Nb2N [P-31m], Pt migration by the vacancy mechanism, on Nb's site, paired with a vacancy of Nb | optB86b-vdW on r²SCAN geometries (remark: not checked against measurements) | solute–vacancy binding energy (positive = attractive) 0.29 eV
pentatitanium trisilicide [No. 193], Cr diffusion via vacancies, on the Ti sublattice, in a pair with one Ti vacancy | optB86b-vdW on r²SCAN geometries (remark: not checked against measurements) | solute–vacancy binding energy (positive = attractive) 0.03 eV
tantalum carbide [No. 225], Hf diffusion via vacancies, on the Ta sublattice, in a pair with one Ta vacancy | PBEsol on r²SCAN geometries (remark: not checked against measurements) | solute–vacancy binding energy (positive = attractive) -0.03 eV
zirconium disilicide [No. 63], Pd diffusion via vacancies, replacing Zr, paired with a vacancy on the Zr sublattice, axis lengths c < a < b | optB86b-vdW on r²SCAN geometries (remark: not checked against measurements) | solute–vacancy binding energy (positive = attractive) -0.09 eV
ruthenium monosilicide [No. 221], Ge diffusion via vacancies, on the Si sublattice, in a pair with one Si vacancy | optB86b-vdW on r²SCAN geometries (remark: not checked against measurements) | solute–vacancy binding energy (positive = attractive) 0.04 eV
MoC [P-6m2], La migration by the vacancy mechanism, on Mo's site, paired with a vacancy of Mo | r2SCAN meta-GGA (remark: not checked against measurements; the host rearranges differently round the pair and the lone vacancy) | solute–vacancy binding energy (positive = attractive) 2.81 eV
titanium trialuminide [No. 139], Cd diffusion via vacancies, on the Al sublattice, in a pair with one Al vacancy | r2SCAN meta-GGA (remark: not checked against measurements; the host rearranges differently round the pair and the lone vacancy; in the lowest pair an atom of Ti has filled the Al vacancy and left its own site empty) | solute–vacancy binding energy (positive = attractive) 0.24 eV
AuAl2 [Fm-3m], Co migration by the vacancy mechanism, on Al's site, paired with a vacancy of Al | optB86b-vdW on r²SCAN geometries (remark: not checked against measurements) | solute–vacancy binding energy (positive = attractive) 0.54 eV
MoP [P-6m2], Li migration by the vacancy mechanism, on Mo's site, paired with a vacancy of Mo | optB86b-vdW on r²SCAN geometries (remark: not checked against measurements; a structure wasn't relaxed in its final electronic state) | solute–vacancy binding energy (positive = attractive) 0.11 eV
iridium oxide [No. 136], Mn diffusion via vacancies, on the Ir sublattice, in a pair with one Ir vacancy | PBEsol on r²SCAN geometries (remark: not checked against measurements) | solute–vacancy binding energy (positive = attractive) 0.09 eV
RuTi [Pm-3m], Li migration by the vacancy mechanism, on Ru's site, paired with a vacancy of Ru | optB86b-vdW on r²SCAN geometries (remark: not checked against measurements) | solute–vacancy binding energy (positive = attractive) 0.03 eV
IrSi [Pnma], Hf migration by the vacancy mechanism, on Ir's site, paired with a vacancy of Ir, axes b < a < c | r2SCAN meta-GGA (remark: not checked against measurements) | solute–vacancy binding energy (positive = attractive) 0.37 eV
Al1 Os1 [No. 221], vanadium diffusion via vacancies, V substituting for Os together with an Os vacancy as the initial state, whose lowest-energy solute-vacancy complex places V on an Al site | RPBE on r²SCAN geometries (remark: not checked against measurements; the host rearranges differently round the pair and the lone vacancy) | solute–vacancy binding energy (positive = attractive) 0.58 eV
molybdenum disilicide [No. 139], Ca diffusion via vacancies, on the Si sublattice, in a pair with one Si vacancy | optB86b-vdW on r²SCAN geometries (remark: not checked against measurements; may not be converged with the cell's size) | solute–vacancy binding energy (positive = attractive) 0.89 eV
niobium carbide [No. 225], Sb diffusion via vacancies, on the Nb sublattice, in a pair with one Nb vacancy | optB86b-vdW on r²SCAN geometries (remark: not checked against measurements) | solute–vacancy binding energy (positive = attractive) 0.06 eV
Ti3SiC2 [P63/mmc], Ge migration by the vacancy mechanism, on Si's site, paired with a vacancy of Si | r2SCAN meta-GGA (remark: not checked against measurements) | solute–vacancy binding energy (positive = attractive) 0.01 eV